Computed values

| Compound | Space group | System | Functional | Remark | Result |
|---|---|---|---|---|---|
| rhombohedral HfSiC2 | R3m | uniaxial strain ε = +1% along [1-100] | PBE | - | εs 16.7 |
| orthorhombic SrLaAuSi3 | Amm2 | - | PBEsol | doubtful | mean density of states in a window of roughly ±0.4 eV centred on EF 0.427 states/eV per atom |
| monoclinic SnWS2Se2 | P2/m | at p = 4 GPa | LDA | - | mean density of states in a window of roughly ±0.2 eV centred on EF 0.429 states/eV per atom |
| cubic YSn2 | Fd-3m | - | MACE-MPA-0 (machine-learned potential) | - | cell volume per atom 27.7 A^3/atom |